First-principles data

compound, symmetry, case, theory, remark, result
LaIBr2, No. 36, "ε_[100] = +1%, uniaxial", rVV10, -, theoretical smallest valence-to-conduction band gap at the same k-point 2.537 eV
La2SSeH2, No. 164, -, DFT-HSE06, -, atomic volume 18.7 A^3/atom
GaAl4PSb4, R3m, "+3% biaxial strain in the (0001) plane, other dimensions held", DFT-PBEsol, -, E_strained − E_unstrained 19.83 meV atom⁻¹; average in-plane stress (tensile positive) 3.641 GPa
Ga2CdPt2, No. 164, -, DFT-PBEsol, without LO-TO splitting, highest phonon wavenumber at q = 0 (without LO–TO splitting) 221 cm^-1
Sc4As3N, No. 221, -, PET-OMAD-S (machine-learned potential), -, bulk modulus 104 GPa
ordered TiTa0.5Nb0.5Ru2, No. 123, -, optPBE-vdW, -, formation enthalpy -0.51 eV per atom
W7Ge, No. 200, -, DFT-PBEsol, -, formation enthalpy 0.13 eV per atom
IrRuMnNb, No. 216, (111)-plane biaxial strain: +0.5%, DFT-PBEsol, -, atomic volume 14.7 A^3/atom
ordered Hf0.5Zr0.5Ag, No. 99, -, DFT-HSE06, -, bulk modulus 116 GPa
Mg2ZnCd3Se3Te3, Cm, -, DFT-r2SCAN, -, ρ_calc 4.925 g/cm³; average nearest-neighbor distance 2.638 Å; a 7.601 Å; length of lattice vector b 13.17 Å; lattice constant c 7.646 Å; conventional unit cell angle β 109.4 degrees
GaHfZr4, No. 123, -, HISS, -, DOS near EF (about ±0.4 eV) 0.851 states/eV per atom
Sc2RuIn, P4/mmm, -, DFT (LDA), doubtful: it includes the strain energy of another functional's geometry, formation enthalpy -0.61 eV per atom